DFT results

Compound	Space group	Functional	Bulk modulus [GPa]
Ag$_{2}$FeSbO$_{6}$	P2$_{1}$/c	r2SCAN+U	162
Pb3Ga3Ge2SbO14	P321	DFT (r2SCAN)	98
NbMnB$_{2}$	Pnma	DFT (r2SCAN)	254
CaCu$_{2}$Zn$_{3}$	P6/mmm	DFT (r2SCAN)	85